Calculated properties

At the r2SCAN level, NiIr2Ge3 (R-3c) shows a Vzz(Ir) of -24.1 ×10²¹ V/m² and an asymmetry parameter of the electric field gradient at Ir of 0.00.
According to r2SCAN + spin-orbit coupling, Sr₂YNi₉ (R3̄m) has a local orbital moment on Y for spin quantisation along the a axis of -0.004 μ_B.
According to r2SCAN, Ca(N₃)₂ (Fddd) (for T = 300 K) has a phonon thermal conductivity along the a axis of 3.6 W/mK, a b-axis lattice thermal conductivity of 3.6 W/mK and a phonon thermal conductivity parallel to c of 2.2 W/mK.
At the r2SCAN + spin-orbit coupling level, ScFe₂Al₄ (I4/mmm) shows a magnetic anisotropy energy density of 0.083 MJ/m³ and a magnetic anisotropy energy (MAE) of 0.027 meV per magnetic atom.
According to r2SCAN, a-Ni₅₃Ir₂₉Si₅N₁₃ (remark: a learned potential made the glass) has an E-modulus of 118.059 GPa.
According to r2SCAN, Pd₇Pt₂ (P3̄1m) has a quadratic spin-wave dispersion coefficient of 557 meV Å² and an exchange stiffness constant Aex of 6.0 pJ/m.
According to r2SCAN, the 197Au Mössbauer spectrum of AuInF₆ (P4₁2₁2) has a quadrupole splitting ΔEQ of Au of -2.36 mm/s, a Vzz(Au) of -22.0 ×10²¹ V/m² and an asymmetry parameter of the electric field gradient at Au of 0.26.
According to r2SCAN+U, CuFe2(AsO4)2(OH)2 (P-1) (at 300 K) has a b-axis κph within one 100 nm crystallite of 4.5 W/mK and a phonon thermal conductivity in the c direction inside one 100 nm grain of 3.4 W/mK.
At the r2SCAN with HSE06 band edges level, a B interstitial (Bᵢ) in cristobalite-type BAsO₄ (remark: further charges may be stable) shows an unpaired electron count at charge +1 of 0.00, an unpaired electron count at charge 0 of 1 and an unpaired electron count at charge -1 of 0.00.
At the r2SCAN+rVV10 level, Sr₆IrPt (Amm2) shows a Vzz(Ir) of -5.18 ×10²¹ V/m², an asymmetry parameter of the electric field gradient at Ir of 0.72, an absolute value of the nuclear quadrupole coupling constant of iridium of 102 MHz, an Ir NQR frequency ν_NQR (highest line) of 55.4 MHz, a Vzz(Pt) of 10.4 ×10²¹ V/m² and an asymmetry parameter of the electric field gradient at Pt of 0.96.
At the r2SCAN + spin-orbit coupling level, electrons in the conduction band of tetradymite-type Sb₂Te₂Se (R3̄m) (remark: The undoped crystal's own electrons and holes change the coefficient by 10 μV/K or more up to 10¹⁸ per cm³ at 300 K, up to 10¹⁹ at 600 K and up to 10¹⁹ at 900 K, and the second set's often at heavier doping and lower temperature too. Those values, of which some even have their sign reversed, hang on the gap, and on giving electrons and holes the same relaxation time. r2SCAN usually makes a gap too narrow. HSE06 gives these bands a gap of 0.03 eV) shows a Seebeck coefficient at 900 K and a carrier concentration of 1e+18 cm⁻³ of 3 μV K⁻¹.
At the r2SCAN+rVV10 level, HgGaSbTe (R3m) shows a √⟨u_c²⟩ of Te at 298 K of 0.119 Å and a u_rms,⊥c(Te, 298 K) of 0.157 Å.
At the r2SCAN + spin-orbit coupling level, orthorhombic CoSe2 (Pnnm) shows a magnetic anisotropy energy density of 0.28 MJ/m³, a magnetic anisotropy energy (MAE) of 0.090 meV per magnetic atom, an anisotropy field of 3.1 T, a magnetic hardness parameter √(K/(μ₀M_s²)) of 2.64 and a theoretical maximum energy product of 10 kJ/m³.
According to r2SCAN, the 193Ir Mössbauer spectrum of KIr(PO₄)₂ (C2/m) has a quadrupole splitting ΔEQ of Ir of -5.24 mm/s, a Vzz(Ir) of -32.6 ×10²¹ V/m² and an asymmetry parameter of the electric field gradient at Ir of 0.51.
At the r2SCAN level, SrMg₂PtSn (I4mm) shows a Vzz(Pt) of -12.7 ×10²¹ V/m² and an asymmetry parameter of the electric field gradient at Pt of 0.00.
According to r2SCAN, NiPd₇ (Fm3̄m) has a formation energy from the elements of 0.01 eV per atom.